Computed values

Ga$_2$NP (P$\bar{4}$m2, tetragonal)
functional: HSE06
computed widest DOS gap near the Fermi level E$_F$: 1.488 eV
computed energy of the lowest unoccupied state relative to the highest occupied state: 1.488 eV